Compound  Functional  Remark  Energy change of the surface reaction, each species adsorbed on its own [eV]
CHCHCCHO(a) → CHCHCCO(a) + H(a) on the Ru(10-15) facet  rev-vdW-DF2  not checked against measurements  -0.09